{"compound": "alpha-P3N5", "space_group": "C2/c", "system": "Si on N's site, site 8f at 0.14 0.36 0.9", "method": "r2SCAN with HSE06 band edges", "transition level above valence band (+3/+2) [eV]": 0.36, "transition level below conduction band (+3/+2) [eV]": 4.70, "transition level above valence band (+2/+1) [eV]": 0.98, "transition level below conduction band (+2/+1) [eV]": 4.07, "transition level above valence band (+1/0) [eV]": 1.17, "transition level below conduction band (+1/0) [eV]": 3.89}
{"compound": "hafnium molybdate (HfMo2O8)", "space_group": "#164", "system": "(0001) facet, O termination above Mo", "method": "r2SCAN+rVV10", "cleavage energy [meV/Å²]": 31.5, "tensile surface stress averaged over directions [N/m]": 0.1}
{"compound": "Cd1 Cu2 Ge1 S2 Se2", "space_group": "#5", "system": "In_{Cd}", "method": "r2SCAN with HSE06 band edges", "transition level above valence band (+1/0) [eV]": 1.19, "transition level below conduction band (+1/0) [eV]": 0.01}
{"compound": "As4 Ba2 Sr1", "space_group": "#43", "system": "O_{As}, 16b position, fractional coordinates 0.09, 0.33, 1.0", "method": "HSE", "transition level above valence band (+1/-1) [eV]": 0.71, "transition level below conduction band (+1/-1) [eV]": 0.47}